{"formula": "OH-terminated α-cristobalite SiO2(101) with 4.9 OH nm⁻² as single silanols", "case": "reaction O-H* + Nb(NtBu)(NEt2)3 → O-Nb(NtBu)(NEt2)2* + HNEt2 (first ligand exchange), 1.63 nm² cell", "xc": "r²SCAN+rVV10", "remark": "not checked against measurements", "reactant adsorption energy (negative if bound) [eV]": -1.37, "final-state energy with the by-product desorbed, referenced to the isolated reactants [eV]": -1.59, "energy of the separated products relative to the separated reactants for the best site identified [eV]": -1.75, "ΔE (separated reactants → adsorbed products, before desorption) [eV]": -2.04, "ΔE_des (gaseous product) [eV]": 0.45}
{"formula": "β-phase Si3N4(0001) at coverages of 6.0 NH2 nm⁻² and 6.0 NH nm⁻²", "case": "reaction Ga-N-H* + AlMe3 → Ga-N-AlMe2* + CH4 (next cycle's ligand exchange; following N-H* + GaMe3 → N-GaMe2* + CH4 and then N-GaMe2* + NH3 → N-GaMe(NH2)* + CH4 and then N-GaMe(NH2)* + NH3 → N-Ga(NH2)2* + CH4; the grafted Ga is bonded to one N and one NH2 of the surface), 1.50 nm² cell", "xc": "r²SCAN+rVV10", "remark": "not checked against measurements", "reactant adsorption energy (negative if bound) [eV]": -1.86, "final-state energy with the by-product desorbed, referenced to the isolated reactants [eV]": -1.30, "energy of the separated products relative to the separated reactants for the best site identified [eV]": -2.06, "ΔE (separated reactants → adsorbed products, before desorption) [eV]": -1.43, "ΔE_des (gaseous product) [eV]": 0.13}
{"formula": "bare Ge(111)-(2×2) surface with adatoms", "case": "reaction AlCl3(g) → AlCl2* + Cl* (dissociative adsorption; AlCl2 goes to the Ge rest atom and Cl to the Ge adatom) at an adatom and the nearest rest atom (bare Ge and bare Ge), 1.66 nm² cell", "xc": "HSE06-D3(BJ)//r²SCAN+rVV10", "remark": "not checked against measurements", "adsorption energy before reaction (negative if bound) [eV]": -1.86, "E(product) − E(separated reactants) [eV]": -1.06}
{"formula": "H-terminated Si(111) (one H per surface Si atom)", "case": "etch step (*Si)SiI3 + HF(g) → *SiH + SiI3F(g) (HF breaking the last Si-Si back bond), 1.15 nm² cell", "xc": "r²SCAN+rVV10", "remark": "not checked against measurements", "reactant adsorption energy (negative if bound) [eV]": -0.24, "ΣE(isolated products) − ΣE(isolated reactants) [eV]": -0.92, "energy of the adsorbed products relative to the separated reactants [eV]": -1.25, "E_des of the gaseous product [eV]": 0.33}
{"formula": "dimerized Si0.5Ge0.5(100)-(2×1) with all dimer atoms singly capped by chlorine", "case": "etch step (*Ge)2GeCl2 + HCl(g) → (*Ge)GeCl3 + *GeH (HCl breaking the Ge-Ge back bond; once the site has reacted with 1 HCl), at the Ge that starts bonded to Cl at 2.17, Cl at 2.18, Ge at 2.45 and Ge at 2.46 Å, whose 2.46 Å bond breaks, 1.22 nm² cell", "xc": "HSE06-D3(BJ)//r²SCAN+rVV10 with a ωB97M-V cluster correction", "remark": "not checked against measurements; includes the strain of a crowded layer; one random arrangement of the alloy", "reactant adsorption energy (negative if bound) [eV]": -0.18, "energy change on forming the product from the separated reactants [eV]": -0.16}